Within DFT (r2SCAN), Zr6SnBi in Pm-3 is found to have an imaginary part of the interband dielectric function at 0.5 eV of 82, an imaginary part of the interband dielectric function at 0.75 eV of 55, an imaginary part of the interband dielectric function at 1 eV of 33, an imaginary part of the interband dielectric function at 1.25 eV of 29, an imaginary part of the interband dielectric function at 1.5 eV of 21 and an imaginary part of the interband dielectric function at 2 eV of 19. CsBrO3 in R3m was studied in DFT (r2SCAN), where its conduction-band effective mass equals 1.10 m_0. Within DFT (r2SCAN), CaZr5N6 in C2/m is found to have a minimum Zr–N interatomic distance of 2.26 Å and a minimum Ca–N interatomic distance of 2.36 Å. Pd3BiAs in Immm was studied in DFT (r2SCAN), where its unscreened Drude plasma frequency ħω_p equals 4.30 eV, its lowest principal unscreened plasma frequency equals 4.02 eV, its lowest plasmon frequency equals 16.34 eV, its quasi-static Q_LSPR (−ε1/ε2) at 633 nm equals 0.42, its solar absorptance at zero transmittance equals 35 % and its luminous transmittance of a 10 nm thick film equals 27 %. Within r²SCAN+U, SrCa3Cu2O6 in Cm is found to have a mean Bader charge on strontium atoms of 1.54 e, a mean Bader charge on calcium atoms of 1.56 e, a mean Bader charge on copper atoms of 0.97 e and a mean Bader charge on oxygen atoms of -1.36 e. Within DFT (r2SCAN), Ag2Cr3TaS8 in P2221 is found to have a silver 4d occupation number per atom of 9.7, a centroid of the occupied Ag 4d PDOS (EF = 0) of -3.74 eV, a chromium 3d occupation number per atom of 4.7, a centroid of the occupied Cr 3d PDOS (EF = 0) of -2.31 eV, a tantalum 5d occupation number per atom of 3.5 and a sulfur 3p occupation number per atom of 4.7. Within DFT (r2SCAN), Hf2PdPt in Amm2 is found to have a spectral reflectance R(λ) at 450 nm of 46 %, a spectral reflectance R(λ) at 550 nm of 51 %, a spectral reflectance R(λ) at 633 nm of 56 % and a spectral reflectance R(λ) at 650 nm of 57 %. Within DFT (r2SCAN), Zr2TeSe2 in C2/c is found to have a spectral reflectance R(λ) at 450 nm of 37 %, a spectral reflectance R(λ) at 550 nm of 30 %, a spectral reflectance R(λ) at 633 nm of 28 % and a spectral reflectance R(λ) at 650 nm of 28 %.